Computed values

crystal	method	remark	computed insulator band gap [eV]
InAlAs$_{2}$ with an amorphous Al$_{0.9}$Er$_{0.1}$O$_{1.5}$ overlayer	dielectric-dependent PBE0	a learned potential made the glass; this method failed its lab check; 4f levels left out	7.150
amorphous Al0.7Ta0.3O1.31N0.33 on GaN	dielectric-dependent PBE0	a learned potential made the glass	5.427
InP with an amorphous P$_{0.7}$Sn$_{0.3}$O$_{2.35}$ overlayer	dielectric-dependent PBE0	a learned potential made the glass; this method failed its lab check	6.652
amorphous B2Sr2O5 on 4H-SiC	dielectric-dependent PBE0	a learned potential made the glass	6.730
4H-SiC with an amorphous Ho$_{0.9}$Zr$_{0.1}$O$_{1.55}$ overlayer	dielectric-dependent PBE0	a learned potential made the glass; 4f levels left out	5.720
1L-MoSe$_{2}$ with an amorphous AlN$_{0.27}$O$_{1.09}$ overlayer	dielectric-dependent PBE0	a learned potential made the glass; this method failed its lab check	5.926
amorphous Si0.5Zr0.5O1.22N0.52 on GaN	dielectric-dependent PBE0	a learned potential made the glass	4.871
4H-SiC with an amorphous Ba$_{0.6}$Hf$_{0.4}$O$_{1.4}$ overlayer	dielectric-dependent PBE0	a learned potential made the glass	5.235